First-principles data

orthorhombic ordered W0.25Mo0.75Te2 (space group Imm2, No. 44) was studied in DFT-PBEsol (remark: doubtful: it includes the strain energy of another functional's geometry), where its heat of formation equals -0.2 eV atom⁻¹.